Q: What does rev-vdW-DF2 give for an ordered monolayer of the phosphonic acid C6H2F5O3P (R-PO(OH)2 → RPO3H* + ½ H2, R = pentafluorophenyl) on bare Ir(111) (2.62 molecules per nm², 1 per cell) (remark: not checked against measurements)?
A: The work function of the uncoated surface is 5.78 eV.

Q: What does optB88-vdW on rev-vdW-DF2 geometries give for an ordered monolayer of the alcohol C8H18O (R-OH → RO* + ½ H2, R = octyl) on bare Ag(111) (4.63 molecules per nm², 1 per cell) (remark: not checked against measurements; noisy by about 0.05 eV)?
A: The work function of the uncoated surface is 4.78 eV.

Task: estimate the optB88-vdW on rev-vdW-DF2 geometries result for an ordered monolayer of the phosphonic acid C10H6F17O3P (R-PO(OH)2 → RPO3H* + ½ H2, R = 1H,1H,2H,2H-perfluorodecyl) on bare WC(0001), ending in W (2.73 molecules per nm², 1 per cell) (remark: not checked against measurements; noisy by about 0.05 eV).
Answer: work function of the uncoated surface 5.08 eV

Q: What does rev-vdW-DF2 give for an ordered monolayer of the carboxylic acid C7H6O2 (R-COOH → RCOO* + ½ H2, R = phenyl) on bare (0001) surface of θ-TaN ending in an Ta layer (1-molecule cell, 3.36 molecules/nm²) (remark: not checked against measurements)?
A: The work function of the uncoated surface is 5.27 eV.

Q: What does r2SCAN+rVV10 on rev-vdW-DF2 geometries give for an ordered monolayer of the thiol C12H10S (R-SH → RS* + ½ H2, R = biphenyl-4-yl) on bare Al(111) surface (2-molecule cell, 4.15 molecules/nm²) (remark: not checked against measurements)?
A: The work function of the uncoated surface is 4.15 eV.

Q: What does optB88-vdW on rev-vdW-DF2 geometries give for an ordered monolayer of the thiol C6H5F9S (R-SH → RS* + ½ H2, R = 1H,1H,2H,2H-perfluorohexyl) on bare Pt(111) (3 molecules per nm², 1 per cell) (remark: not checked against measurements; noisy by about 0.05 eV)?
A: The work function of the uncoated surface is 6.00 eV.

Q: What does optB88-vdW on rev-vdW-DF2 geometries give for an ordered monolayer of the phosphonic acid C4H11O3P (R-PO(OH)2 → RPO3H* + ½ H2, R = butyl) on clean (100) facet of TiC (2-molecule cell, 4.29 molecules/nm²) (remark: not checked against measurements; noisy by about 0.05 eV)?
A: The work function of the uncoated surface is 4.70 eV.

Task: estimate the rev-vdW-DF2 result for an ordered monolayer of the phosphonic acid C12H27O3P (R-PO(OH)2 → RPO3H* + ½ H2, R = dodecyl) on bare Ti(0001) surface (1-molecule cell, 3.37 molecules/nm²) (remark: not checked against measurements; r2SCAN+rVV10's magnetism here may be an artefact).
Answer: work function of the uncoated surface 4.60 eV